Within DFT (PBEsol), the band of the wag of SiH2 bonded to Cl and O (one mode per cell) at the reacting site after the step O-SiMe3* + SiH2Cl2 → O-SiH2Cl* + SiMe3Cl (earlier: SiMe3(NMe2) binds at O-H and loses NMe2 as HNMe2) on α-cristobalite SiO2(101) with 4.9 single silanols per nm² (1.6 nm² cell) (remark: not checked against measurements; the product may have lower forms) is found to have an IR intensity per cell with the field normal to the surface of 32 km/mol.